Within PBE0-D3(BJ)/SMD//B3LYP-D4, Ge–H bond rupture by F⁻(aq) in the Ge model cluster Ge(GeH3)2(OH)–H (3 further explicit waters, etchant at 1 mol/L, a second alternative to the lowest path found, direct path with no adduct) (remark: this method missed its lab check; ωB97M-V's barriers for Ge and SiGe are far above those from measured etch rates) is found to have a ΔG‡ at 25 °C (maximum rise in G from the reactants or any prior minimum) of 143.5 kJ/mol. A Si atom (in C3H9Si; bonded to 3 C, and to O of the surface) of the adsorbed product of the step O-H* + SiMe3(NMe2) → O-SiMe3* + HNMe2 on (2×1)-reconstructed Si(100) surface with one Si–OH and one Si–H per dimer, all Si–OH on the same side of the row (coverage 0.85 per nm²) was studied in r2SCAN+rVV10 (remark: the product may have lower forms), where its Si-C bond distance equals 1.86 Å, its d(Si–O_surf) equals 1.66 Å and its vertical distance above the highest heavy atom of the adsorbate-free surface equals 1.5 Å. Within optB88-vdW//rev-vdW-DF2, Mo–NO bond cleavage in adsorbed Mo(NO), giving Mo* + NO*, on Mo(111) (remark: the same calculation in rev-vdW-DF2 missed its lab check; only an estimate, as no saddle converged) is found to have an activation energy (Ea) relative to the adsorbed reactant state of 0.26 eV. the F-43m phase of SiGe with B-for-Si substitution at 6.25% of the Si positions (doping level 1.5×10²¹ cm⁻³) (ordered alloy, periodic array of neutral dopants, at the undoped r2SCAN lattice, no spin-orbit coupling) was studied in LAK on r2SCAN geometries (remark: the same calculation in HSE06 missed its lab check), where its hole optical effective mass equals 0.365 m₀ and its ħω_p equals 2.35 eV. Within r2SCAN-D4/SMD//B3LYP-D4, Si(CH3)3–OSiH3 + H3PO4·H3O⁺ (aqueous Si–O cleavage, low-k OSG cluster model) (3 further explicit waters, etchant at 1 mol/L, its parts already together, direct path with no adduct) (remark: this method missed its lab check) is found to have a Gibbs free energy of association of the separated reactants into the reactant complex at 25 °C of 21.3 kJ/mol, a Gibbs energy of activation Δ‡G at 25 °C referenced to the separated reactants (Si–O bond making and breaking, 2 hydrogen transfers) of 91.1 kJ/mol and a ΔGPC relative to isolated reactants (T = 25 °C) of 15.9 kJ/mol. Within r2SCAN+rVV10, the reaction Si-C + NH3 → Si-NH2 + H-C of one molecule with one Si-C bond in Si28B24N54C8H10 model of amorphous SiBCN with 8 at.% hydrogen (at one 1.88 Å bond picked as typical, with the attacked Si bonded to 3 N and 1 C, and the leaving C to 1 B and 3 Si at angles of 77°, 99° and 115° to the bond) (remark: this method missed its lab check on reaction energies; the glass is a bond-switching model; this glass's gap and easiest reactions may be those of defects; counted from a lower form of the glass) is found to have an energy of the product minus that of the free molecule plus the empty glass of -0.07 eV. Within DD-PBE0 on HSE06 geometries, the carbon self-interstitial (C_i) in C [Fd-3m, #227] (charge +1, spin 1/2, about D2 symmetry, nucleus: C with 4 C at 1.52 to 1.54 Å, 4.64 Å from the atom with the most spin, mean of 4 alike) is found to have a ¹³C isotropic hyperfine parameter a_iso of 3.21 MHz, a dipolar ¹³C hyperfine coupling constant T (A∥ = a_iso + 2T) of 0.47 MHz and a Voronoi spin population of the atom of 0.004 electrons. Within ωB97M(2)//PBE0-D3(BJ), the gas-phase reaction Si(nPr)(OMe)3 + HF → Si(nPr)F(OMe)2 + MeOH (remark: not checked against measurements) is found to have a reaction enthalpy change, ΔH_rxn (298 K) of -41.7 kJ/mol. Within r2SCAN+rVV10, the etch step (*O)2Si(OH)2 + HCl(g) → (*O)2SiCl(OH) + H2O(g) (HCl replacing OH) on α-quartz SiO2(0001) with 9.7 OH per nm², all in geminal Si(OH)2 pairs (1.44 nm² cell) (remark: the saddle may be that of another motion) is found to have a ZPE correction to the activation energy from the adsorbed state of 0.11 eV and a change in zero-point energy from the separated reactants to the transition state of 0.16 eV. the gas-phase dissociation nBu → CH3CH2CH2CH + H (parent molecule: butyl radical) was studied in ωB97M-V//ωB97X-D3(BJ) (remark: not checked against measurements; a ground state's spin is unsure), where its bond cleavage energy at 0 K equals 4.59 eV. the electron-attachment-induced cleavage of vapor-phase ZrHF into neutral ZrF and the atomic hydrogen anion was studied in r2SCAN-D4//ωB97X-D3(BJ) (remark: not checked against measurements; a ground state's spin is unsure), where its thermochemical onset at 0 K equals 2.40 eV. An O atom (bonded to 1 In and 3 Ga; to 1 In and 2 Ga without the defect; 3.09 Å from the defect) at interstitial H (charge -1; as H on metal; nearest metals Ga at 1.6 Å, In at 2.5 Å, In at 2.7 Å, Ga at 3.2 Å and Ga at 3.3 Å) in amorphous mixed oxide of indium, gallium and zinc in the atomic proportions 3:2:1 was studied in r²SCAN (remark: such values missed their lab check; a learned potential made the glass; usually not the lowest form at this charge; includes a lasting rearrangement of the glass), where its C_Q(¹⁷O) equals -2.89 MHz and its ηQ equals 0.20. Interstitial H (charge 0; as H on metal; nearest metals Zn at 1.9 Å, In at 2.1 Å, In at 2.4 Å, Zn at 2.8 Å and In at 3.3 Å) in amorphous mixed oxide of indium, gallium and zinc in the atomic proportions 3:1:2 was studied in r²SCAN (remark: not checked against measurements; a learned potential made the glass; the structure isn't a minimum in HSE06; this form is never the stable one in HSE06), where its standard deviation σ of the entire In, Ga and H hyperfine pattern in ESR equals 30.3 mT, its second-moment width √M2 of the full In, Ga and H ESR hyperfine envelope omitting the nucleus with the largest share of M2 equals 17.6 mT and its effective fraction of the ~170-atom cell over which the spin is delocalised (participation ratio) equals 0.047. CCCC(ads) → 2 C2(ads) on Al3Ti(110) with Al termination was studied in rev-vdW-DF2, where its transition-state C–C bond length for the bond being broken equals 2.07 Å, its abs(ν_imag) at the TS, rigid slab equals 423 cm⁻¹, its net QTAIM charge on the adsorbate in the transition state equals -4.56 e and its change in forward activation energy on including zero-point energy equals -0.05 eV. Within r2SCAN + Landauer transport, the H interstitial at the (110) twin boundary of MnP-type NiSi (2.94 solute atoms per nm²) (remark: this method missed its lab check on pure metals' clean boundaries) is found to have a solute-induced increase in specific grain boundary resistance of 0.030 fΩ m², a Sharvin-corrected specific resistance of 1.20 fΩ m², a mean electron reflection probability of 42.1 % and an area-normalized Landauer conductance of 0.3503 ×10¹⁵ S/m². A vacant hafnium site (Va_Hf) in polar orthorhombic HfO2 [Pca21, #29] (charge -1, spin 1/2, about C1 symmetry, nucleus: O with 1 O at 1.32 Å and 1 Hf at 2.40 Å, part of the defect and with the most spin) was studied in r2SCAN on HSE06 geometries (remark: the state is in doubt; the electron may be partly the host's own; in a test radical the isotropic part was over 25% off the all-electron value), where its isotropic hyperfine parameter a for ¹⁷O equals -83.6 MHz and its anisotropic ¹⁷O hyperfine coupling constant b (A∥ = a + 2b) equals -101 MHz.